Computed values

| Compound | System | Theory | Remark | Result | lab value |
|---|---|---|---|---|---|
| ScSn2 on InP(110) | - | r²SCAN with HSE06 band edges | this method failed its lab check | ΦBn 0.06 eV; ΦBp 1.28 eV | - |
| hexagonal Pr(0001)/anti-Ruddlesden–Popper Ca₄Bi₂O(001) | - | r²SCAN+rVV10 with HSE06 band edges | this method failed a lab check: a barrier's change between two metals on one substrate; 4f levels left out | ΦBn -0.09 eV; ΦBp 1.02 eV | - |
| Hf₂Ni/SiGe(110) contact | - | r²SCAN with HSE06 band edges | this method failed its lab check | ΦBn 0.70 eV; ΦBp 0.33 eV | - |
| AuPb₂/3C-SiC(100) contact | - | r²SCAN with HSE06 band edges | this method failed its lab check | ΦBn 0.44 eV; ΦBp 1.79 eV | - |
| interface between Pt₃Sn(111) and InTaO₄(010) (wolframite type) | - | r²SCAN+rVV10 with HSE06 band edges | - | ΦBn 2.22 eV | - |
| Rh₂Si/Si(111) contact, with segregated Ti | - | r²SCAN with HSE06 band edges | this method failed its lab check | ΦBn 0.57 eV; ΦBp 0.55 eV | - |
| NbZn3 on AlAs(001) | - | r²SCAN with HSE06 band edges | this method failed its lab check | ΦBn 0.87 eV; ΦBp 1.13 eV | - |
| tetragonal ZrSiSe(001)/orthorhombic Ca₂Si(100) | - | r²SCAN+rVV10 with HSE06 band edges | this method failed a lab check: a barrier's change between two metals on one substrate | ΦBn 0.83 eV; ΦBp -0.16 eV | - |
| P63/mmc AuSn(10-11) on Fm-3m MgO(100) | - | r²SCAN+rVV10 with HSE06 band edges | this method failed a lab check: a barrier's change between two metals on one substrate | ΦBn 4.05 eV; ΦBp 2.65 eV | - |
| Fm-3m NiSi2(110) on P63/mmc MoTe2(0001) | - | r²SCAN+rVV10 with HSE06 band edges | this method failed a lab check: a barrier's change between two metals on one substrate | ΦBn 0.56 eV; ΦBp 0.65 eV | - |
| C54-TiSi₂(311)/Si(111) interface with Te substituted for Si | areal density 1.3 × 10¹⁴ cm⁻² | hybrid DFT (HSE06) | an idealized interface; the same calculation in r2SCAN failed its lab check | electron Schottky barrier height 0.24 eV; hole Schottky barrier height 0.91 eV | - |
| cubic YSe(100)/trigonal Ho₂O₂Se(011̄1) | - | r²SCAN+rVV10 with HSE06 band edges | this method failed a lab check: a barrier's change between two metals on one substrate; 4f levels left out | ΦBn 0.44 eV; ΦBp 2.53 eV | - |
| interface between Bi(0001) and CeO₂(110) (fluorite type) | - | r²SCAN+rVV10 with HSE06 band edges | - | ΦBn 1.08 eV | - |
| MoIr₃/SiGe(100) contact | - | r²SCAN with HSE06 band edges | this method failed its lab check | ΦBn 0.79 eV; ΦBp 0.24 eV | - |
| TiGa₃/In₂AsP(110) contact | - | r²SCAN with HSE06 band edges | this method failed its lab check | ΦBn -0.12 eV; ΦBp 0.87 eV | - |
| Pt/ZnO(0001) contact | - | r²SCAN with HSE06 band edges | this method failed its lab check | ΦBn 1.00 eV; ΦBp 1.50 eV | Pt on ZnO: Schottky barrier for electrons = 0.75 eV (nonpolar face, vacuum-cleaved, internal photoemission) |